Simulation summary

According to r2SCAN, an O atom (bonded to 1 In, 1 Ga and 2 Zn; 2.66 Å from the defect) at an O vacancy holding one H (charge +1; as H on metal; the missing O was bonded to 2 Ga and 1 Zn; nearest metals Ga at 1.7 Å, Zn at 1.8 Å, Ga at 2.8 Å, Zn at 3.4 Å and Ga at 3.7 Å) in reduced-density amorphous InGaZnO₄ (ρ = 5.24 g cm⁻³) (remark: such values missed their lab check; a learned potential made the glass; the structure isn't a minimum in HSE06; includes a lasting rearrangement of the glass) has a quadrupole coupling C_Q of ¹⁷O of 2.83 MHz and a field-gradient asymmetry η of 0.19.